Calculated properties

At the HSE06 level, KZnBe3F9 (potassium zinc beryllium fluoride) (P-6c2, hexagonal) shows a calculated E_g (direct) of 8.84 eV.
According to HSE06, on the structure from r2SCAN+U, Li4V7O12 (lithium vanadium oxide) (P21, monoclinic) has a high-frequency dielectric constant of 5.91.
At the r2SCAN, for the best-conducting or the mean polarisation level, NbVCo intermetallic (Cmcm, orthorhombic) (wavelength: 555, thickness: 200) (remark: above a zero of ε1 at 0.78 eV that is too damped to count) shows an energy ħω_pl of the lowest plasma resonance (highest-conductivity or mean polarisation) of 9.82 eV.
At the phonons at Γ and the response to a field (r2SCAN+rVV10) level, CdAlBiTe (cadmium aluminum bismuth telluride) (R3m, rhombohedral) (temperature: 900, bands: hse06, carriers: electrons, doping: 19) shows a static dielectric constant used in AMSET of 13.9 and an effective polar optical phonon energy ħω_po of 23 meV.
At the r2SCAN+D4 level, CuAlGeS4 (I-4, tetragonal) (elements: metals) shows a lowest E_f (antisite pair) of 0.29 eV.
According to r²SCAN, Rb2K12Se7 (rubidium potassium selenide) (R-3, rhombohedral) (temperature: 300) has a largest principal value of the r2SCAN BTE lattice thermal conductivity tensor at room temperature of 1.57 W m-1 K-1, a mean κ_lat at room temperature with no phonon–isotope scattering (r2SCAN phonon BTE) of 1.57 W m-1 K-1, a Γ_4ph/Γ_total of heat-carrying phonons at room temperature (r2SCAN, BTE) of 9.3 %, a phonon mean free path at 50% cumulative lattice thermal conductivity at room temperature (BTE, r2SCAN) of 32.8 nm, an a-axis lattice thermal conductivity at room temperature (r2SCAN, phonon BTE) of 1.56 W m-1 K-1 and a lattice thermal conductivity along the b axis at room temperature (BTE, r2SCAN) of 1.56 W m-1 K-1.
At the TASK level, tin(IV) sulfide (SnS2) (P42/nmc, tetragonal) shows an excess of the minimum direct energy gap over E_g (DFT, TASK functional) of 0.04 eV.
According to r2SCAN+rVV10, a (10-12)-oriented surface of LaAgZnAs2 (lanthanum silver zinc arsenide) (P3m1, trigonal) has a surface energy γ of 0.75 J/m².
At the r²SCAN level, PaPt2Al intermetallic (Fm-3m, cubic) shows a width of the energy window where the principal components of Re ε differ in sign of 0.00 eV, a C* value in CIELAB colour space of 8, a CIELAB L* of 78.6, a redness (a*) of 1, a b* of 8 and a minimum plasma energy over polarizations of 4.81 eV.
At the r2SCAN+rVV10 level, silver bismuth telluride (AgBiTe2) (R-3m, rhombohedral) shows a shear modulus of 21 GPa and an E of 57 GPa.
At the PBEsol level, Ni4AlSi3 (nickel aluminum silicide) (R3, rhombohedral) shows a compression modulus of 196 GPa.
At the r2SCAN+rVV10 level, LiSr4B3N6 (Im-3m, cubic) shows a ΔE_f of -1.32 eV atom⁻¹.
According to r²SCAN, RbSb2Se4 (P-1) has a magnetic moment per atom of 0.00 μB per atom.
According to r²SCAN, Mg2ZnN2 (I4/mmm) has an atomic volume of 11.9 Å³/atom.
According to r²SCAN, LuCu3S3 (lutetium copper sulfide) (R-3, rhombohedral) has an atomic volume of 17.0 Å³/atom.
According to r²SCAN, manganese tantalate (MnTa2O6) (P42/mnm, tetragonal) has a phonon mean free path at 50% cumulative lattice thermal conductivity at room temperature (BTE, r2SCAN) of 25.1 nm and a Γ_4ph/Γ_total of heat-carrying phonons at room temperature (r2SCAN, BTE) of 12.0 %.